Calculated properties

orthorhombic Ti₂WMoS₂Se₆ in Pmm2, under biaxial strain of +2% in the (010) plane / vdW-DF-cx / N(E) within ~0.4 eV of EF 0.590 states/eV per atom
triclinic TiNbSi₄ in P1̄ / DFT (PBEsol) / K0 154 GPa
rhombohedral Sc₂Co₃Ga in R3̄m, uniaxial strain ε = -0.5% along [11̄00] / DFT (r2SCAN) / volume per atom 14 Å³/atom
rhombohedral CdZn₃STe₃ in R3m / r2SCAN+D3(BJ)-ATM / volume per atom 27 Å³/atom
orthorhombic NbPd₂ in Immm / HSE03 / theoretical band gap Eg 0.0 eV
rhombohedral Ca₂In₄S₇O in R3m / r2SCAN+D3(BJ)-ATM (remark: doubtful: it includes the strain energy of another functional's geometry) / ΔHf -1.3 eV per atom
InGaAlVAs4 in Pm, +1.6% uniaxial strain along [100] / hybrid DFT (HSE06) / volume per atom 25 Å³/atom
tetragonal Ge₃Si in P4̄m2, 8 GPa / GFN1-xTB (tight binding) / volume per atom 22 Å³/atom